DFT results

Compound; Symmetry; Theory; U 6d contribution to N(EF) in states per eV per U atom; U 5f contribution to N(EF) in states per eV per U atom; Mn 3d contribution to N(EF) in states per eV per Mn atom; Ga 4s contribution to N(EF) in states per eV per Ga atom; Ga 4p contribution to N(EF) in states per eV per Ga atom
UMnGa5; P4/mmm, #123; r²SCAN; 0.30; 0.71; 0.52; 0.028; 0.21